Computed values

Calculations on a 2D form of tin selenide SnSe (+4.5% biaxial strain in its plane) with DFT-PBEsol yield a mean NN distance of 2.681 angstrom, a geometric thickness (center to center of the outermost atoms) of 2.680 angstrom, a shortest bond length from Se to its first coordination sphere of 2.681 angstrom and a longest Se–neighbour distance in the first coordination sphere of 3.365 angstrom.